Computed values

BaPd₂Sn (No. 59)
functional: DFT (PBEsol)
magnetic moment: 0.0 μB/atom

Ti5Zn2Al (P4/mmm)
functional: DFT (r2SCAN)
remark: the magnetic order is undecided
magnetic moment: 0.0 μB/atom

CuGaGeS₄ (No. 82)
functional: hybrid DFT (HSE06)
theoretical band gap: 2.2 eV

Sc3Zr2In3 (P63/mcm)
functional: DFT (r2SCAN)
volume: 24 Å³/atom

Pd5ZnP (P4/mmm), (101) surface
functional: DFT (r2SCAN)
work function: 4.5 eV

Sc₅S₆ (No. 12)
functional: DFT (r2SCAN)
bulk modulus: 87 GPa

Lu₂CdO₄ (No. 227)
functional: DFT (r2SCAN)
bulk modulus: 138 GPa

LiNb₂O₅ (No. 63)
functional: Boltzmann equation in r²SCAN
share of the lattice thermal conductivity that is tunnelling between modes at 300 K by the Boltzmann equation in r2SCAN: 5.94 %
mean width of the phonons, as a share of their frequency, at 300 K by the Boltzmann equation in r2SCAN: 5.57 %

NaAuO2 (Cmcm), (100) surface
functional: r²SCAN+rVV10
surface energy: 0.4 J/m2

ordered Rb₀.₂₅Na₀.₇₅Ag₂ (No. 160)
functional: DFT (r2SCAN)
formation energy: 0.0 eV/atom

Nb₆Fe₇ mu phase(011̄2) surface
functional: DFT (r2SCAN)
surface energy: 2.6 J/m2

ordered PbZr₀.₅Ti₀.₅O₃ (No. 146)
functional: DFT (r2SCAN)
magnetic moment: 0.0 μB/atom

ditantalum nitride (No. 164)
functional: DFT (r2SCAN)
shear modulus: 119 GPa
Young's modulus: 314 GPa
experimental value: Ta2N (P63/mmc): Young's modulus = 400 GPa (film, vacuum annealed at 600 C, on sapphire, nanoindentation)

Y₂Ge(112̄0) surface (No. 189)
functional: r²SCAN+rVV10
surface energy: 1.3 J/m2

CaYCo₄(111) surface (No. 216)
functional: DFT (r2SCAN)
surface energy: 1.1 J/m2

Pd₂BiTe (No. 187)
functional: DFT (r2SCAN)
formation energy: -0.4 eV/atom